{"formula": "ScP", "sg": "F-43m", "xc": "HSE06+D3", "net magnetic moment μ [Bohr magnetons per atom]": 0.00}
{"formula": "Ni5Pt3", "sg": "P3m1", "xc": "DFT-PBEsol", "largest atom-resolved magnetic moment [Bohr magnetons]": 0.78, "magnetization [T]": 0.50, "absolute spin polarisation at the Fermi level [%]": 70, "lowest energy among non-FM spin configurations, referenced to FM [meV per magnetic atom]": 5}
{"formula": "GaNiLa", "sg": "Pnma", "xc": "DFT-r2SCAN", "shear modulus [GPa]": 27, "modulus of elasticity [GPa]": 72}
{"formula": "BeRb2O2", "sg": "P21/c", "xc": "DFT-HSE06", "calculated E_g^dir [eV]": 4.04, "calculated band-gap energy (incl. SOC) [eV]": 4.00}